Computed values

Formula & Space group & System & Theory & Result \\
\hline
Pb2Ti3O8 & C2/m & (110) surface, ending in O over O and Pb & r2SCAN+rVV10 & perpendicular relaxation of the outermost oxygen atoms away from the slab's central plane -0.78 Å \\
KSn(C2O4)F (1 0 0) & P21/c, monoclinic & top layer Sn, then O & r2SCAN+rVV10 & perpendicular relaxation of the outermost tin atoms away from the slab's central plane 0.10 Å \\
V2SiO4 & Pnma & (100) surface, ending in V over 2 O & r2SCAN+U & perpendicular relaxation of the outermost vanadium atoms away from the slab's central plane -0.32 Å \\
Gd2SiO5 (0 1 0) & P21/c, monoclinic & top layer O, then GdO & DFT-r2SCAN & perpendicular relaxation of the outermost oxygen atoms away from the slab's central plane -0.10 Å \\